Simulation summary

Compound & Space group & System & Theory & Remark & Result & measured \\
\hline
Ag₃NbS₄ & P4̄3m & - & r²SCAN & without LO-TO splitting & highest optical phonon frequency at Γ 389 1/cm & - \\
ZrMoC₂ & P4/mmm & - & PBEsol & - & mass density 7.761 g/cm3; mean NN distance 2.230 Å; unit-cell parameter a 3.183 Å; lattice parameter c 4.460 Å; Zr-site bond length averaged over the 6 nearest neighbours 2.244 Å & - \\
CsCl-type FeTi & - & - & PBE & doubtful & density of states within about 0.2 eV of the Fermi energy 0.279 states/eV per atom & - \\
zinc-blende AlP & F-43m & +1.6% biaxial strain in the (111) plane, other dimensions held & HSE06 & - & calculated smallest direct gap 3.639 eV & unstrained AlP (cubic, F-43m): smallest direct gap = 3.6 eV (4.2 K, at Γ point) \\
MnFe₂CoNi₈ & P4/mmm & -4.5% uniaxial strain along [001] & PBE & - & magnetization M 1.31 Bohr magnetons per atom & - \\
Mo₅B₆ & Cmmm & - & PBEsol & - & V/N 9.7 Å^3/atom & - \\
cubic BaTiO₃ & - & - & HSE06 & - & calculated smallest direct gap 3.341 eV & band gap = 3.41 eV (thermal gap from high-temperature equilibrium conductivity (above 600 C), conductivity minimum vs PO2) \\
Ba4SbNbS8 & C2/m & +2.4% uniaxial strain along [010] & SevenNet-l3i5 (machine-learned potential) & - & V/N 29.0 Å^3/atom & - \\
LuLaSn₆ & P4/mmm & - & SevenNet-0 (machine-learned potential) & without LO-TO splitting & highest optical phonon frequency at Γ 85 1/cm & - \\
Sc2In3Al3N8 & Cmm2 & +0.75% shear strain between [100] and [001] & PBE & - & mean NN distance 2.016 Å; minimum first-shell distance around In 2.163 Å; longest In bond length in the first coordination shell 2.187 Å & - \\
In₂Ga₅N₇ & I4̄m2 & -0.8% biaxial strain in the (001) plane & PBEsol & - & unit-cell parameter a 3.241 Å; lattice parameter c 32.95 Å; mass density 6.490 g/cm3; mean NN distance 1.979 Å; minimum first-shell distance around Ga 1.951 Å; longest Ga bond length in the first coordination shell 1.960 Å & - \\
AlSb & - & +1.5% biaxial strain in the (111) plane & PBEsol & - & frequency of the lowest Γ-point optical mode (negative values denote imaginary frequencies) 302.5 1/cm & - \\
BiAlPAs & P3m1 & - & PBE+D3(BJ) & - & frequency of the lowest Γ-point optical mode (negative values denote imaginary frequencies) 29.56 1/cm & - \\
BaCaMg₄P₄ & P2/m & - & HSE06@PBE & - & calculated smallest direct gap 2.013 eV & - \\
Al2Cu & P-3m1 & +1.5% uniaxial strain along [1-100], other dimensions held & PET-MAD-S 1.6 (machine-learned potential) & without LO-TO splitting & highest optical phonon frequency at Γ 344 1/cm & - \\
InGaAlN₃ & P3m1 & - & PET-MAD-S 1.6 (machine-learned potential) & - & ΔHf -0.73 eV atom⁻¹ & - \\